r2SCAN+rVV10 gives an unsupported (101) nanosheet comprising 6 cationic layers of t-ZrO₂ (P42/nmc) (1 Nb on Zr sites and 1 N on O sites per 45 Å² cell, outermost cation layer, unterminated, Miller indices referred to a 3.6 × 3.6 × 5.2 Å cell) (remark: not checked against measurements) a Nb solution energy with monoclinic NbON as source and monoclinic ZrO₂ as sink of 0.346 eV per Nb and a Δ(E_vac,near − E_vac,far) on doping (faces near to and far from the dopants) of -0.11 eV.